Computed values

When Ge substituting for S in 2H-NbS2 (No. 194) (1/16 substitution) is calculated with rev-vdW-DF2, the DOS within ~0.4 eV of E_F is 0.563 states/eV per atom. When Ta3W2Mo3 (R-3m) is calculated with PBEsol, the DOS within ~0.4 eV of E_F is 0.542 states/eV per atom.